revPBE predicts that Si5Ge3 (P-43m) (-1.2% biaxial strain in the (111) plane) has an electron effective mass of 0.32 m₀.

rev-vdW-DF2 gives a sheet of NbMoS3Se (-0.75% uniaxial strain along a shortest lattice vector) (remark: doubtful) an E<sub>vac</sub> − E<sub>F</sub> of 6.17 eV.

DFT-PBEsol predicts that Zn<sub>5</sub>Se<sub>2</sub>Te<sub>3</sub> (R3m) (-1.2% biaxial strain in the (0001) plane) has a length of lattice vector a of 4.127 Å, a c lattice constant of 51.42 Å, a density ρ of 5.698 g/cc, a mean nearest-neighbour (NN) spacing of 2.515 Å, a shortest Te–X distance (X in the first shell) of 2.576 Å and a longest Te–neighbour distance in the first coordination sphere of 2.625 Å.

DFT-PBEsol predicts that SnZn<sub>2</sub>GeO<sub>6</sub> (C2/m) (-1% uniaxial strain along [001]) has a strain-induced change in total energy of 0.932 meV per atom and an axial stress under uniaxial loading (tensile positive) of -2.388 GPa.

DFT-PBEsol predicts that MgZn4S5 (R3m) (+3% biaxial strain in the (0001) plane) has a strain along the (0001) plane normal of -1.966 %.

PBE+D3(BJ) gives W3MoSe8 (Pmm2) (-1.5% uniaxial strain along [010]) a length of lattice vector a of 3.284 Å, a unit cell dimension b of 12.58 Å, a c lattice constant of 5.688 Å, a density ρ of 9.040 g/cc, a mean nearest-neighbour (NN) spacing of 2.532 Å and a shortest W–X distance (X in the first shell) of 2.528 Å.

DFT-PBEsol gives SnSiO<sub>4</sub> (Cmmm) (remark: without LO-TO splitting) a top zone-centre optical mode of 826 1/cm.

SevenNet-0 (machine-learned potential) gives GaScCuC<sub>2</sub> (P-4m2) a C44 of 36.41 GPa and a Voigt-Reuss-Hill Poisson ratio ν<sub>VRH</sub> of 0.378.

rev-vdW-DF2 gives MnPS<sub>3</sub> (C2/m) (-3% uniaxial strain along [100]) a magnetization M of 0.00 μ_B/atom.

DFT-PBE predicts that Li<sub>2</sub>SbNbO<sub>6</sub> (R3) has a density ρ of 5.028 g/cc, a mean nearest-neighbour (NN) spacing of 1.977 Å, a length of lattice vector a of 5.185 Å, a c lattice constant of 13.81 Å and a mean bond length between the Sb site and its 6 nearest neighbours of 2.007 Å.

rSCAN gives HfTiN2 (P-6m2) (+2.25% shear strain between [11-20] and [1-100]) an electronic density of states near the Fermi level (within about 0.2 eV) of 0.275 states/eV per atom, a strain-induced change in total energy of 3.164 meV per atom and a shearing stress of 4.329 GPa.

DFT-PBE gives hcp La an avg. Fermi velocity v<sub>F</sub> of 3.337 10⁵ m/s.